Calculated properties

We ran scalar-relativistic ωB97M-V on the Mn + Cs system (two neutral atoms in free space) (ΔE = E_pair − ΣE_atom, lowest electronic state identified) (remark: not checked against measurements) and found that its V(r = 0.7 Å) is 658.8 eV, its V(r = 0.8 Å) is 412.3 eV, its V(r = 0.9 Å) is 260.8 eV, its V(r = 1 Å) is 164.1 eV, its V(r = 1.1 Å) is 106.8 eV and its V(r = 1.2 Å) is 71.83 eV.